| crystal | system | theory | remark | result |
|---|---|---|---|---|
| low-cristobalite SiO2(101) with 4.9 single silanol groups per square nanometre | reaction O-SiMe2(NMe2)* + H2O → O-SiMe(NMe2)(OH)* + CH4 (co-reactant's ligand exchange; following O-H* + SiMe2(NMe2)2 → O-SiMe2(NMe2)* + HNMe2; the grafted Si is bonded to one O of the surface), 1.63 nm² simulation cell | transition-state theory on r2SCAN+rVV10 | this method missed its lab check on barriers; a higher saddle may lie on the way | log10(rate/s⁻¹) per free site from the gas at 1 Torr, 100 °C -19.5; log10(rate/s⁻¹) per free site from the gas at 1 Torr, 200 °C -15.0; log10(rate/s⁻¹) per free site from the gas at 1 Torr, 300 °C -12.0; log10(rate/s⁻¹) per free site from the gas at 1 Torr, 400 °C -9.9; log10 of the rate coefficient in s⁻¹ for crossing the barrier out of the adsorbed state at 100 °C -17.9; log10 of the rate coefficient in s⁻¹ for crossing the barrier out of the adsorbed state at 200 °C -11.5 |
| (2×1)-reconstructed Si(100) carrying one H on every dimer atom | etch step (*Si)2Si(OH)2 + H2O(g) → (*Si)Si(OH)3 + *SiH (H2O breaking the Si-Si back bond; once the site has reacted with 1 H2O), in-plane supercell area: 1.18 nm2 | transition-state theory on ωB97M-V//r2SCAN+rVV10 | r2SCAN+rVV10 missed its lab check on barriers | log10(rate/s⁻¹) per free site, from the gas at 1 Torr and 25 °C -15.2; log10(rate/s⁻¹) per free site, from the gas at 1 Torr and 250 °C -8.0; log10(rate/s⁻¹) per free site, from the gas at 1 Torr and 600 °C -4.1; log10 of the unimolecular rate constant in s⁻¹ at 25 °C, adsorbed state to transition state -11.5; log10 of the unimolecular rate constant in s⁻¹ at 250 °C, adsorbed state to transition state -1.6; log10 of the unimolecular rate constant in s⁻¹ at 600 °C, adsorbed state to transition state 3.7 |